- hexagonal Ge2 In3 Rh1 Sc3 (space group No. 189): r²SCAN number of electrons in occupied 3d states per Sc atom 1.8, Sc 3d-band center vs. EF (occupied states) -2.16 eV, number of electrons in occupied 4d states per Rh atom 8.4, Rh 4d-band center vs. EF (occupied states) -2.89 eV, number of electrons in occupied 5s states per In atom 1.0, In 5s-band center vs. EF (occupied states) -6.83 eV
- cubic Mg1 Ni4 Zr1 (space group No. 216): r²SCAN electronic DOS at the Fermi energy 0.49 per eV per atom
- rhombohedral Ac1 Ca2 S6 U1 (space group No. 146): r²SCAN+rVV10 enthalpy of formation -2.1 eV per atom
- orthorhombic Al1 Ti6 Zn5 (space group No. 65): r²SCAN elastic stiffness C44 107 GPa, elastic stiffness C55 107 GPa, elastic stiffness C66 2.3 GPa
- Y3NiIn5 (space group P-62m): r²SCAN bulk modulus 74 GPa
- orthorhombic As1 Ge1 Ni1 (space group No. 31): r²SCAN Ni 3d projected DOS at the Fermi level (states/eV per Ni atom) 0.19, Ge 4s projected DOS at the Fermi level (states/eV per Ge atom) 0.024, Ge 4p projected DOS at the Fermi level (states/eV per Ge atom) 0.11, As 4s projected DOS at the Fermi level (states/eV per As atom) 0.021, As 4p projected DOS at the Fermi level (states/eV per As atom) 0.17
- tetragonal In1 Mg1 Pt6 (space group No. 123): r²SCAN average net Bader charge per Mg atom 1.66 e, average net Bader charge per Pt atom -0.47 e, average net Bader charge per In atom 1.14 e
- orthorhombic P1 S4 Sc5 (space group No. 71): r²SCAN average net Bader charge per Sc atom 1.65 e, average net Bader charge per P atom -1.91 e, average net Bader charge per S atom -1.59 e